DFT results

substitutional N on the O site near the interface of Al2O3 on Al0.25Ga0.75N(0001) (a-Al2O3 on Ga-face Al0.25Ga0.75N(0001), interface 1, 0.7 Å into the a-Al2O3, 2 Al + 1 Ga neighbours) was studied in HSE (remark: one site in one model; the glass itself may hold the carrier; a lower electronic state wasn't relaxed; this method missed its lab check; includes rebonding), where its vertical charge transition level above the Al0.25Ga0.75N VBM (charge +3 → +2) equals 1.66 eV, its reorganization energy in the final charge state, q = +3 → +2 equals 1.37 eV and its total mass-weighted displacement, +3/+2 equals 5.9 amu^½ Å.

a Ga vacancy near the interface of SiO2 on the polar faces of Al0.25Ga0.75N (3.2 Å into the Al0.25Ga0.75N from interface 1, the metal face, (0001), of Al0.25Ga0.75N against SiO2, at a site bonded to 4 N) was studied in HSE (remark: one site in one model; a broken-symmetry spin state; this method missed its lab check), where its vertical charge transition level above the Al0.25Ga0.75N VBM (charge +1 → 0) equals 1.42 eV, its reorganization energy in the final charge state, q = +1 → 0 equals 0.49 eV, its vertical charge transition level above the Al0.25Ga0.75N VBM (charge 0 → +1) equals 0.26 eV, its reorganization energy in the final charge state, q = 0 → +1 equals 0.67 eV and its total mass-weighted displacement, +1/0 equals 2.3 amu^½ Å.